Calculated properties

H-terminated Si(001)-(2×1) under −1.5% biaxial strain, reaction SiCl2(g) + H* → SiHCl2* (insertion in a surface bond) at a surface Si atom, A = 2.29 nm² per surface cell
functional: r2SCAN+rVV10
TS distance between the two Si atoms that become bonded: 2.34 angstrom
transition-state interatomic distance of the Si–H bond made in the reaction: 1.64 angstrom
R(Si-H) in the transition-state geometry, bond broken: 1.90 angstrom
lower limit of the transition-state imaginary frequency: 410 cm^-1